Simulation summary

We ran DFT-LDA on VPd$_{2}$Au [P4/mmm] and found that its density of states within about 0.2 eV of the Fermi level is 0.893 states/eV per atom, its mean Fermi velocity is 3.862 10⁵ m/s, its shear modulus (Hill average) is 70.37 GPa, its Young's modulus (Hill average) is 190.5 GPa, its elastic constant C11 is 355.4 GPa and its elastic constant C12 is 130.6 GPa.
When CuAlTe$_{2}$ [R3m] (+3% uniaxial strain parallel to [1$\bar{1}$00]) is calculated with DFT (PBEsol) (remark: without LO-TO splitting), the highest zone-center phonon frequency is 357 cm-1.